DFT results

r2SCAN molecular dynamics run on chlorinated monoclinic HfO2(-111) with 2.3 terminal Cl per nm² and 6.9 bridging Cl per nm², recoil ejection of Cl from the surface, PKA: Cl with 3 Cl–Hf bonds to the surface, depth from topmost atom: 0.47 Å, direction: outward normal, cell: 1.31 nm², temperature: 0 K (remark: not checked against measurements; the fragment may still share charge with the slab where its flight was stopped) finished: threshold recoil energy = 5.84 eV, ratio of the threshold recoil energy to the frozen-atom removal energy = 1.16